First-principles data

## conversion of aqueous [Bi(NH2OH)(H2O)7]³⁺ into [Bi(NH2OH)(OH)(H2O)5]²⁺, H2O and H⁺, ligand, in any protonation state: hydroxylamine
PBE0-D3(BJ)/SMD//B3LYP-D4 with 12 explicit outer waters results
remark: the same calculation in ωB97M-V/SMD missed its lab check; the method's mean absolute error on like measurements is 2.2 log units
ionisation constant pKa at 25 °C: -0.1

## gaseous ZnClBr, name: bromochlorozinc
G0W0@ωB97X-D3(BJ)//ωB97X-D3(BJ) results
E_B of occupied level 1 (numbered from the HOMO, degenerate levels grouped): 11.2 eV

## germanium (100) surface (2×1) whose dimers each carry one hydrogen atom and one OH group, with all the groups on the same side of the row, N atom (in C6H18N3Ti; bonded to 2 C and Ti; accepting an H bond from O; one of 3 alike) of the adsorbed product of the step O-H* + Ti(NMe2)4 → O-Ti(NMe2)3* + HNMe2, adsorbate coverage of 0.78 per nm²
PBEsol ΔSCF on r²SCAN+rVV10 geometries results
remark: its lab check passed, but had no case like this; the product may have lower forms
binding energy E_b of the nitrogen 1s level with respect to the vacuum level of the surface without adsorbates (calibrated to one measured line): 402.61 eV

## aqueous [Sn(H2PO4)2(OH)2(H2O)2], octahedral, singlet, ligand bound by 2 phosphoryl O, protonated at phosphoryl O ×4; ligand, in any protonation state: phosphate
B3LYP-D4/C-PCM with no outer waters results
shortest Sn–phosphoryl O bond distance: 2.069 Å
longest Sn–O(phosphoryl) bond length: 2.075 Å
minimum Sn–OH bond distance: 1.997 Å
longest Sn–OH bond length: 2.034 Å
shortest Sn–OH2 bond length: 2.169 Å
greatest tin–oxygen bond length to an aqua ligand: 2.213 Å

## hexagonal La2O3(0001) hydroxylated to 10.0 OH groups/nm², surface O atom (bonded to 3 La, and to Al of the adsorbate; 0.7 Å below the adsorbate-free surface's top heavy atom) beside the adsorbed product of the step O-H* + AlMe2Cl → O-AlMeCl* + CH4, adsorbate coverage of 0.83 per nm²
r²SCAN+rVV10 results
remark: one of several forms of this termination; the surface is metastable, as it has a lower form; the product may have lower forms
minimum bond distance r_min(O–La): 2.45 Å
d_max(O–La): 2.67 Å
O–Al bond length to the adsorbate: 1.75 Å

## rutile TiO2 with 2 Y for Ti and 1 Mo for Ti in 16 formula units, lowest arrangement found, stress-free, space group P1, the ideal rutile cell's axes a ≤ b
PBEsol on r²SCAN+rVV10 geometries results
remark: this method missed its lab check; the rutile cell is partly reconstructed; the rutile cell can't hold a distortion that may lower it
high-frequency dielectric constant along a: 6.67
clamped-ion permittivity along the b axis: 6.65
ε^∞_cc: 7.57

## HfO2:Gd (Pca2₁, 6.25% cation-site substitution, 1.56% of O sites vacant for charge balance), (001) film with ε_xx = ε_yy = -3% in the film plane, one Hf30Gd2O63 SQS supercell, homogeneous reversal, former spacer layers carrying the polarization afterwards and former polar layers acting as spacers
r²SCAN+rVV10 results
anion switching displacement relative to the cations (mean): 0.581 Å
mean effective charge of an anion over its switching displacement: -2.05 e

## N2O* dissociation to NO* + N* on CO/Mo(110) with 10.7 CO species/nm², lateral cell area: 1.12 nm²
harmonic transition-state theory on RPBE//rev-vdW-DF2 results
remark: the barrier may be too high, as the path starts above the reactants' lowest state; any barrier to entering the layer is left out
base-10 logarithm of the reaction probability per incident gas molecule at 300 °C, if not blocked by the layer: -9.6

## SiO2 on a Si(001) substrate (model #2), Si dangling bond (backed by three Si, a centre of the Pb family) with added F near the interface, Si side of interface 2, d = 1.3 Å
DFT (r2SCAN) results
remark: one site in one model; the site was built around H, so may be tight; a lower structure may be missing; not checked against measurements
binding energy with respect to atomic F (positive = exothermic binding), q = 0 → 0: 5.55 eV
binding energy E_b with respect to a free F atom (E_F at the Si VBM, E_b > 0 if bound): 5.55 eV
binding energy E_b with respect to a free F atom (E_F at Si mid-gap, E_b > 0 if bound): 5.55 eV
binding energy relative to an isolated F atom with the Fermi level at the Si conduction band minimum (positive = bound): 5.28 eV

## an adlayer of CH3O on Al-terminated NiAl(100), 1.0 nm² cell
r²SCAN+rVV10//rev-vdW-DF2 results
remark: not checked against measurements; the surface itself rearranges; at best metastable in rev-vdW-DF2; may be far too high, as forms that rebuild the surface were set aside
adsorbate formation energy, averaged over all adsorbates at 13.1/nm², with respect to CH4(g), H2O(g) and H2(g): 0.30 eV

## ordered Sc0.125Al0.875N (space group Cm, No. 8), interstitial Au atom, ordered phase of the alloy
hybrid DFT (HSE06) results
remark: a lower state may be missing; spin-orbit coupling matters here, and is left out; less sure for a partly filled d or f shell; a charge may not be stable; the host's gap may be too narrow; this method missed its lab check
(−2/−1) double acceptor level above the valence band: 5.06 eV
(−2/−1) double acceptor level below the conduction band: 0.29 eV
(−3/−2) triple acceptor level above the valence band: 5.34 eV
(−3/−2) triple acceptor level below the conduction band: 0.00 eV

## Mo(PF3) adsorbed on Mo/Si-terminated tetragonal MoSi2(110)
rev-vdW-DF2 results
remark: a ligand is bound by another atom than usual
closest Mo(ads)–Si(surf) contact: 2.33 Å
nearest-neighbor distance from adsorbate Mo to surface Mo: 2.43 Å
closest P(ads)–Mo(surf) contact: 2.31 Å
maximum F–P bond distance in the adsorbate: 1.68 Å
Mo–F bond length in the adsorbate: 2.50 Å

## InGaZnO4, recoiling O atom, layered, Ga/Zn-ordered structure, axes b < a < c, bonded to 1 Ga and 3 In, 182-atom cell at 0 K, kicked along [-1 0.49 -0.37], 60° from pointing at a bonded neighbour, on a line that passes 0.8 Å from the Zn atom 3.7 Å ahead, one trajectory after a recoil of 20.6 eV
DFT (r2SCAN) results
remark: not checked against measurements; may depend on the k-points and the cell's size
stored energy E_stored of the displacement damage after structural relaxation: 5.99 eV

## GaAs(110):OH,H (one OH per top Ga, one H per top As), etch step *Ga + *AsH + HF(g) + NH3(g) → *Ga-F + *AsH-H + NH3(g) (HF splitting its H-F bond over Ga and AsH, with NH3 as the proton's relay), A = 1.35 nm² per surface cell
rev-vdW-DF2//r²SCAN+rVV10 results
remark: not checked against measurements; a better way to the gas may need less; other bonds change too; the surface is metastable, as it has a lower form
overall energy barrier, desorption included (largest energy rise from any state to any later state): 2.20 eV

## wurtzite AlN (space group P63mc), Ni on Al's site, charge -2, spin 1/2, about Cs symmetry, nucleus: Al with 4 N at 1.82 to 1.93 Å, 3.05 Å from the atom with the most spin
r²SCAN on HSE06 geometries results
remark: the isotropic part lacks core polarization
a_iso(²⁷Al): -3.84 MHz
²⁷Al dipolar hyperfine coupling b (A_∥ = a_iso + 2b): 0.79 MHz

## a-InGaZnO (In:Ga:Zn = 1:3:6), O atom (bonded to 2 In and 1 Zn; to 2 In and 2 Zn without the defect; 3.93 Å from the defect) at an O vacancy holding one H (charge -1; as H on metal; the missing O was bonded to 1 In, 1 Ga and 2 Zn; nearest metals Zn at 1.6 Å, Zn at 1.8 Å, Ga at 2.2 Å, In at 2.3 Å and Zn at 2.6 Å)
DFT (r2SCAN) results
remark: such values missed their lab check; a learned potential made the glass; it may ionize in a larger cell; metals trap two of the electrons, and in HSE06 such forms are almost never as stable as charge +1
¹⁷O C_Q: 4.45 MHz
asymmetry η_Q of the quadrupole coupling tensor: 0.82

## c-boron nitride, interstitial Au atom, μ_i = μ_i(pure element) for every species
hybrid DFT (HSE06) results
remark: a lower state may be missing; not converged with the cell's size; the guest may have taken a host atom's site; not checked against measurements
defect formation enthalpy with the Fermi energy at midgap: 20.59 eV
stable charge state q at midgap E_F: 1 e
defect formation energy ΔH_D,q (q = +1, E_F = E_V): 17.70 eV
defect formation energy ΔH_D,q (q = -1, E_F = E_V): 23.53 eV

## a-InZnO (In:Zn = 1:1), O atom (bonded to 2 In and 2 Zn; 3.14 Å from the defect) at an O vacancy (charge 0; the missing O was bonded to 2 In and 2 Zn; nearest metals Zn at 1.7 Å, In at 1.8 Å, In at 2.1 Å, Zn at 2.3 Å and Zn at 3.0 Å)
HSE06 on r²SCAN geometries results
remark: such values missed their lab check; a learned potential made the glass
¹⁷O C_Q: 1.89 MHz

## IrF6 + H2O2 → Ir(OOH)F5 + HF (gas-phase protonolysis)
transition-state theory with Eckart tunneling on PBE0-D3(BJ)//ωB97X-D3(BJ) results
remark: the same calculation in ωB97M-V missed its lab check on rates; needs a change of spin, so may be far slower; overstated, as the saddle lies below the reactants; strong spin-orbit coupling is left out
log₁₀ of the high-pressure limiting rate coefficient in cm³ molecule⁻¹ s⁻¹ for the quartet channel at 100 °C: -15.1
log₁₀ of the high-pressure limiting rate coefficient in cm³ molecule⁻¹ s⁻¹ for the quartet channel at 200 °C: -14.4
log₁₀ of the high-pressure limiting rate coefficient in cm³ molecule⁻¹ s⁻¹ for the quartet channel at 300 °C: -14.0
log₁₀ of the high-pressure limiting rate coefficient in cm³ molecule⁻¹ s⁻¹ for the quartet channel at 400 °C: -13.7

## amorphous Al3O3N, reaction Al-N + NH3 → Al-NH2 + H-N of one molecule with one Al-N bond, at one 2.04 Å bond picked as typical, with the attacked Al bonded to 4 O and 1 N, and the leaving N to 4 Al at angles of 108°, 117° and 124° to the bond
r²SCAN+rVV10 results
remark: a learned potential made the glass; the molecule splits at another bond first
theoretical E_g (supercell, Γ, product state): 3.79 eV

## monoclinic ZrO2 (space group P21/c), Pd on Zr's site, charge +1, spin 1/2, about C1 symmetry, nucleus: Pd with 6 O at 1.94 to 2.11 Å, part of the defect, 2.0 Å from the atom with the most spin
r²SCAN on HSE06 geometries results
remark: a lower, rearranged state exists
local spin population from Voronoi analysis: 0.103 electrons

## reaction Rh(EtCp)(cod)* → Rh(cyclo[CH2CH2CHCHCH2CHCHCH])(EtCp)* + H* on Rh(211) precovered with 11.2 H per nm², 1.78 nm² cell, cod: 1,5-cyclooctadiene
harmonic transition-state theory on rev-vdW-DF2 results
remark: this method missed its lab check on clean surfaces' barriers; an adsorbate's ring lies on the surface, and has nearly left its metal; the barrier may be too high, as the path starts above the reactants' lowest state; may be too fast, as any rise to the separated fragments isn't counted
log10 k_fwd (s⁻¹) at 200 °C: 4.2
log10 k_fwd (s⁻¹) at 300 °C: 5.7
log10 k_fwd (s⁻¹) at 400 °C: 6.8

## a-InGaO (In:Ga = 1:2), O atom (bonded to 3 Ga; 2.83 Å from the defect) at an O vacancy holding one H (charge +1; as H on metal; the missing O was bonded to 2 In and 2 Ga; nearest metals Ga at 1.9 Å, In at 2.1 Å, In at 2.3 Å, Ga at 2.5 Å and Ga at 3.7 Å)
DFT (r2SCAN) results
remark: not checked against measurements; a learned potential made the glass; the structure isn't a minimum in HSE06; without the cell's charged background, about 0.2 eV higher per unit of positive charge; with the core hole its sign may differ
initial-state O 1s core-level shift (CLS) from the mean O binding energy in the defect-free film: 0.18 eV
initial-state chemical shift of the O 1s XPS binding energy from the same atom's defect-free value: -0.04 eV

## P vacancy with added H near the interface of pseudomorphic In0.5Ga0.5As on InP(001), 2.3 Å from interface 1 on the InP side
hybrid DFT (HSE06) results
remark: one site in one model; this method missed its lab check
a_iso (115In, atom with the most spin, q = +1): 2734.2 MHz

## aqueous conversion of [CeF3(H2O)4] (distorted pentagonal bipyramidal, doublet) to [CeF3(H2O)2] (trigonal bipyramidal, doublet), reaction balanced with liquid water
ωB97M-V/SMD//B3LYP-D4 with no outer waters results
remark: not checked against measurements
standard Gibbs energy change at 25 °C: -5.0 kJ mol⁻¹

## silicon, Zn–Cr complex (Zn(Si)–Cr(i)), M_tot = 4 μ_B at q = 0, M_tot = 5 μ_B at q = -1
hybrid DFT (HSE06) results
remark: such energies were too low in their lab check
vertical emission energy for radiative capture of an electron by the defect in charge state 0: 0.17 eV
E_opt (vertical), electron photoionization to the conduction band from charge -1: 0.35 eV
E_em for hole capture at q = -1 (vertical, if radiative): 0.79 eV
vertical photoionization energy for hole emission from charge state 0: 0.97 eV

## α-cristobalite SiO2(101) with 4.9 single silanols per nm², reaction O-H* + SbI3 → O-SbI2* + HI (first ligand exchange), 1.63 nm² cell
transition-state theory on rev-vdW-DF2//r²SCAN+rVV10 results
remark: r2SCAN+rVV10 missed its lab check on barriers; a higher saddle may lie on the way; the products lie above the transition state
log10[k(300 °C)/s⁻¹], starting from the adsorbed state: 5.4
log10[k(400 °C)/s⁻¹], starting from the adsorbed state: 6.3

## Ru50Zr50 as a non-crystalline solid, melted and then quenched
DFT-PBEsol results
remark: a learned potential made the glass
mass-to-volume ratio m/V: 9.01 g/cm³

## the reaction Ir(MeCp)(chd)* + O* → Ir(cyclo[C(CH2)CHCHCHCH])(chd)* + OH* on Ir(211) precovered with 7.7 O per nm², 1.82 nm² cell, chd: 1,3-cyclohexadiene
harmonic transition-state theory on rev-vdW-DF2 results
remark: this method missed its lab check on clean surfaces' barriers; an adsorbate's ring lies on the surface, and has nearly left its metal; an adsorbed state may be short-lived; the barrier may be too low, as DFT didn't follow the whole path; may be too fast, as any rise to the separated fragments isn't counted
base-10 logarithm of the per-site forward rate constant in s⁻¹ at 200 °C and unit coverages: 4.8
base-10 logarithm of the per-site forward rate constant in s⁻¹ at 300 °C and unit coverages: 6.1
base-10 logarithm of the per-site forward rate constant in s⁻¹ at 400 °C and unit coverages: 7.0

## amorphous Ga-Zn oxide (Ga:Zn = 1:5), O atom (bonded to 1 Ga and 2 Zn; to 1 Ga and 3 Zn without the defect; 3.72 Å from the defect) at an O vacancy holding two H (charge 0; as two H on metals; the missing O was bonded to 4 Zn; nearest metals Zn at 1.6 Å, Zn at 2.1 Å, Zn at 2.1 Å, Zn at 2.7 Å and Zn at 3.5 Å)
DFT (r2SCAN) results
remark: not checked against measurements; a learned potential made the glass; includes a lasting rearrangement of the glass; with the core hole its sign may differ
initial-state O 1s core-level shift (CLS) from the mean O binding energy in the defect-free film: -0.23 eV
initial-state chemical shift of the O 1s XPS binding energy from the same atom's defect-free value: -0.31 eV

## ferroelectric orthorhombic hafnium dioxide, Sc–Ta complex (Sc(Hf)–Ta(Hf)), charge -1, spin 1/2, about C1 symmetry, nucleus: Sc with 7 O at 2.12 to 2.34 Å, part of the defect, 3.67 Å from the atom with the most spin
hybrid DFT (HSE06) results
remark: not checked against measurements; the electron may be partly the host's own
nuclear quadrupole coupling constant of ⁴⁵Sc: 10.9 MHz
asymmetry of the EFG tensor: 0.59

## SiO2 on (1-100)-oriented SiC (4H polytype), Si atom (bonded to 4 O at 1.59 to 1.77 Å; 3.9 Å from the defect's centre; 3.0 Å into the amorphous SiO2 from the interface) at an O vacancy (charge +2; 4.6 Å into the amorphous SiO2 from the interface) in a stack
PBEsol ΔSCF on HSE06 geometries results
remark: atoms' shifts narrowly missed their lab check; one small model of the interface; atoms move off their sites; the frozen core made Si's shifts 12% too large in test molecules; includes this model's interface dipole; not converged with the cell's size
ΔBE(Si 2p) vs. the interior average of defect-free 4H-SiC: 3.55 eV
initial-state Si 2p CLS vs. the mean line of the defect-free 4H-SiC interior: 2.30 eV